[r2SCAN+U] NaCePuCl6 (P4_2nm, No. 102): n(Pu 5f) per atom summed over filled states = 5.8, centroid of the occupied Pu 5f PDOS (E_VBM = 0) = -0.80 eV, n(Cl 3p) per atom summed over filled states = 5.5, centroid of the occupied Cl 3p PDOS (E_VBM = 0) = -5.47 eV